First-principles data

AgAl$_6$ (No. 166), Pb substitutional on Ag (Pb$_{\mathrm{Ag}}$), 1 in every 4 substituted by r2SCAN+SOC => substitutional energy 1.66 eV
(010)-oriented Cd$_3$S$_2$Te surface (No. 44), 12.8 Å thin film by r2SCAN => specific surface energy 0.45 J m-2
Y$_6$Te$_3$Se$_2$ (No. 12), P substitutional on Se (P$_{\mathrm{Se}}$), 1 in every 6 substituted by HSE06 => substitutional energy -0.02 eV
InSn$_2$, (001) surface slab, roughly 7 Å in thickness, outermost Sn sites occupied by Si by WC (remark: doubtful) => electronic DOS in a window of about ±0.2 eV centered on the Fermi energy 0.422 states/eV per atom